Computed values

| formula | space group | functional | shortest distance between two atoms [Å] |
|---|---|---|---|
| monoclinic ordered Mg0.25Zn0.75Se0.25Te0.75 | Cm, #8 | hybrid DFT (HSE06) | 2.508 |
| monoclinic SmNbO4 | - | DFT (PBEsol) | 1.855 |
| monoclinic RhPt2Pd8 | C2/m, #12 | DFT (r2SCAN) | 2.726 |
| monoclinic Hf2CoAu | P2_1/m, #11 | DFT (r2SCAN) | 2.575 |
| monoclinic V2IrTe6 | C2/m, #12 | DFT (r2SCAN) | 2.661 |
| monoclinic La5Pt2 | C2/c, #15 | DFT (r2SCAN) | 2.945 |
| Au4Sn2Bi3 | C2/m | DFT (r2SCAN) | 2.785 |
| monoclinic La2Co2Ge2N | C2/m, #12 | DFT (r2SCAN) | 1.819 |
| monoclinic Ta2W2C3Si | C2/m, #12 | DFT (PBEsol) | 2.115 |
| monoclinic VPd2NiGe2 | P2_1/m, #11 | DFT (r2SCAN) | 2.366 |
| monoclinic SrZrO3 | C2/c, #15 | hybrid DFT (HSE06) | 1.943 |
| monoclinic Y2PbTe4 | C2/m, #12 | DFT (PBEsol) | 3.005 |
| monoclinic YPt2In | P2_1/m, #11 | DFT (r2SCAN) | 2.771 |
| monoclinic Sc2Se3 | P2_1/m, #11 | hybrid DFT (HSE06) | 2.595 |
| monoclinic ordered Hf0.2Ti0.8C | C2/m, #12 | DFT (r2SCAN) | 2.130 |
| WInO4 | P21/c | DFT (r2SCAN) | 1.921 |
| monoclinic Pb3SSe2 | P2_1/m, #11 | hybrid DFT (HSE06) | 3.001 |
| monoclinic Y3Co2Sn3 | C2/m, #12 | DFT (r2SCAN) | 2.506 |
| CdZn3Se2Te2 | Cm | hybrid DFT (HSE06) | 2.472 |
| monoclinic Sc8PdCu2 | C2/m, #12 | DFT (r2SCAN) | 2.545 |
| Cd4HgSeTe4 | Cm | hybrid DFT (HSE06) | 2.675 |
| monoclinic Sc2Ta3C4 | C2/m, #12 | DFT (r2SCAN) | 2.125 |
| Pd3Au4Cu | C2/m | DFT (r2SCAN) | 2.750 |
| CdSnO3 | P21/m | hybrid DFT (HSE06) | 2.000 |